4H-silicon carbide (P63mc), Nb substituting for C, substitutional site 2a, coordination number 4 with Si ligands, mean bond length at the site 1.89 Å by HSE06 (remark: a further charge may be stable) → lowest stable charge state -1 e